With DFT-r2SCAN, we obtain for Pt3In2Sn in No. 63 an absorptive part of the interband relative permittivity at 0.5 eV of 40, an absorptive part of the interband relative permittivity at 0.75 eV of 14, an absorptive part of the interband relative permittivity at 1 eV of 10, an absorptive part of the interband relative permittivity at 1.25 eV of 15, an absorptive part of the interband relative permittivity at 1.5 eV of 18 and an absorptive part of the interband relative permittivity at 2 eV of 11. Calculations on Li2(O2)Br2 in No. 12 with r2SCAN+rVV10 yield an energy above the hull (EAH) of 32 meV/atom, a cohesive energy per atom of 3.13 eV per atom and a ρ of 2.91 g/cm3.